Simulation summary

Compound & Symmetry & Case & Theory & Remark & Result \\
\hline
aluminum niobate & #216 & - & HSE06 hybrid DFT & - & V/N 23.4 Å³ per atom \\
Cs2PtCl2Br2 & #25 & -1% (001) biaxial strain & vdW-DF3-opt2 & - & elastic strain energy 0.765 meV/atom; direction-averaged in-plane stress σ_ip (positive for tension) -0.276 GPa \\
YbPdCu4 & #216 & - & r2SCAN meta-GGA & - & V/N 14.2 Å³ per atom \\
PtNi & #166 & - & HSE06 hybrid DFT & - & V/N 13.6 Å³ per atom \\
MgZn3O4 & Cmmm & -0.8% uniaxial strain along [100] & DFT (PBEsol) & - & V/N 9.6 Å³ per atom \\
Mg2Cd5Te7 & R3m & - & PBEsol+D3(BJ) & - & harmonic mean of the directional hole effective masses 0.221 m_e \\
ilmenite-type MgSnO3 & R-3 & - & rigid-ion Morse (force field) & - & minimum optical phonon frequency ω_min at the Γ point (imaginary modes negative) 166.2 cm⁻¹ \\
ordered ZnGa0.5Al0.5 & #12 & - & DFT (PBEsol) & - & calculated E_g 0.00 eV \\
CaIr2SiGe & #107 & +2% (100) biaxial strain & PET-OMat-S (machine-learned potential) & - & elastic strain energy 9.383 meV/atom; direction-averaged in-plane stress σ_ip (positive for tension) 4.100 GPa \\
La2PtAu & #166 & - & DFT (PBEsol) & - & direction-averaged resistivity scaling figure of merit (ρ_0λ) 16.48 10⁻¹⁶ Ω m²; ρ_0λ within the basal plane 16.87 10⁻¹⁶ Ω m²; ρ × λ parallel to the c axis 15.76 10⁻¹⁶ Ω m²; Poisson's ratio from the Hill-averaged bulk and shear moduli 0.365; longitudinal wave velocity of the polycrystalline aggregate 3.135 km s⁻¹; polycrystalline transverse sound velocity 1.447 km s⁻¹ \\
CrB-type yttrium monosilicide & - & -1.5% (100) biaxial strain & MACE-MPA-0 (machine-learned potential) & - & minimum optical phonon frequency ω_min at the Γ point (imaginary modes negative) 136.0 cm⁻¹ \\
Sb2SeSTe & #9 & - & DFT (PBEsol) & without LO-TO splitting & highest Γ-point phonon frequency 294 cm⁻¹ \\
Zr2Si & I4/mcm & - & r2SCAN meta-GGA & - & D(E) averaged from about 0.2 eV below to about 0.2 eV above E_F 0.442 states/eV per atom \\
SnGeSi & P3m1 & - & GFN1-xTB (tight binding) & - & minimum optical phonon frequency ω_min at the Γ point (imaginary modes negative) 30.14 cm⁻¹ \\
K2PbSTe & P21/m & - & HISS+SOC & - & calculated E_g 1.57 eV \\
Hf2WAu & #123 & - & HSE12s & - & V/N 19.0 Å³ per atom \\